Compound & Space group & Method & Bandgap calculated with spin–orbit coupling (SOC) [eV] \\
\hline
ordered Sr$_{0.5}$Ca$_{0.5}$Bi$_{2}$ & Pm, No. 6 & r2SCAN+rVV10 & 0.00 \\
NiPt$_{2}$Te$_{6}$ & C2/m, No. 12 & r2SCAN+rVV10 & 0.00 \\